At the HSE06 level, an O vacancy with added S near the interface of amorphous La2O3 on amorphous SiO2 (1.8 Å into the amorphous La2O3 from interface 1) (remark: one site in one model; one charge is only metastable; the glass itself may hold the carrier; the defect moves or rebonds away from this site; includes a wider rearrangement of the stack; its depth differs with its charge; this method missed its lab check) shows a transition level above valence band of amorphous La2O3 (0/-1) of 5.06 eV.